First-principles data

Task: estimate the rev-vdW-DF2 result for Sc₂TiPt₉ (P4/mmm, #123).
Answer: density of states N(E) averaged over approximately EF ± 0.4 eV 0.518 states/eV per atom

Task: estimate the GGA-PBEsol result for Ru₂Co₅Ni₃ (P3m1, #156).
Answer: density of states N(E) averaged over approximately EF ± 0.4 eV 1.201 states/eV per atom, spin polarisation of the electronic states near the Fermi level -30.82 % and maximum local spin moment 1.750 Bohr magnetons

Q: What does LDA give for a neutral magnesium antisite on the zinc site (MgZn) in Mg₂Cu₃Zn (P6₃/mmc, #194) (36-atom supercell)?
A: The density of states N(E) averaged over approximately EF ± 0.4 eV is 0.328 states/eV per atom.

Task: estimate the LDA result for neutral interstitial zirconium (Zrᵢ) in Zr₅Sb₃ (P6₃/mcm, #193) (32-atom supercell).
Answer: density of states N(E) averaged over approximately EF ± 0.4 eV 0.753 states/eV per atom